First-principles data

Crystal  Space group  Functional  Lowest optical phonon at the zone centre (negative if imaginary) [cm⁻¹]
MoNi2Al  Fm-3m  DFT-PBE  137.6